NbPt2SSe5 in No. 156, under an applied pressure of 1 GPa | GFN1-xTB (tight binding) | computed band gap: 0.00 eV
scandium iridium oxide Sc3IrO6 in No. 148, (0001) biaxial strain, ε∥ = +1%, ε⊥ = 0 | r2SCAN-L | computed band gap: 2.21 eV